Computed values

rigid-ion Morse (force field) gives orthorhombic NiTiO₃ (Pnma) a bulk modulus K of 189 GPa.
HISS gives rhombohedral KPF₆ (R-3) (+1.8% shear deformation between [0001] and [11-20]) (remark: doubtful: the cell may not be fully relaxed) a calculated band gap of 11.42 eV.
GGA-PBEsol predicts that orthorhombic RuNiPd₄ (Amm2) has a net magnetization of 0.32 μB per atom.
GFN1-xTB (tight binding) gives trigonal Nb₂WS₂Se₄ (P3m1) an atomic volume of 17.8 A^3/atom.
r2SCAN+D3(BJ) predicts that monoclinic CuGaTe₂ (Pm) (-0.8% isotropic strain within the (001) plane) has an atomic volume of 25.8 A^3/atom.
r2SCAN+D3(BJ) predicts that C17H10N5O8Se4 (P-1) has an atomic volume of 11.8 A^3/atom.
GGA-PBEsol gives CrPd2PtNi4 (P4/mmm) (remark: not the ground state) a calculated band gap of 0.00 eV.
GGA-PBEsol gives orthorhombic FePt₃Ni₄ (Immm) an E_form of -0.12 eV atom⁻¹.
HSE gives hexagonal La₂ScFeO₆ (P-6m2) a net magnetization of 0.50 μB per atom.
r²SCAN predicts that wurtz-stannite MgCu₂SiS₄ has a conduction-band effective mass of 0.27 mₑ.
r²SCAN predicts that trigonal ordered Sn₂PbS₁.₅Te₁.₅ (P3m1) has an E_form of -0.39 eV atom⁻¹.
TM gives monoclinic FeCo₄Sn (C2/m) a net magnetization of 1.32 μB per atom.